According to rev-vdW-DF2, RuCp2 adsorbed on Al-terminated RuAl(100) precovered with 16.1 H per nm² (simulation cell of 1.61 nm² in the surface plane) has a d_min(C–Al), adsorbate C to surface Al of 2.34 Å, a r_max(Ru–C), adsorbate-internal bonds of 2.20 Å and a d_max(C-C) within the adsorbate of 1.46 Å.
At the rev-vdW-DF2 level, CH₃NCCH₂(ads) on Ni₂Al₃(101̄1) with Al termination shows a d_min(C–Al), adsorbate C to surface Al of 2.04 Å, a d_min(N–Al), adsorbate N to surface Al of 1.95 Å, a r_max(C–H), adsorbate-internal bonds of 1.11 Å, a C–C bond length in the adsorbate of 1.43 Å and a r_max(C–N), adsorbate-internal bonds of 1.47 Å.